First-principles data

r2SCAN meta-GGA run on rutile GeO2 (P42/mnm), Al on Ge's site next to interstitial H, charge 0, C1 symmetry, local vibrational mode: the highest of 4, mainly a stretch of O-H finished: proportion of the vibrational mode's kinetic energy localised on the hydrogen of the defect = 0.94, normalized kinetic energy distribution (KED) weight in the mode for a neighboring O atom 0.98 Å away from the defect's H = 0.06, polar angle θ of the displacement relative to c (defect H) = 89 degrees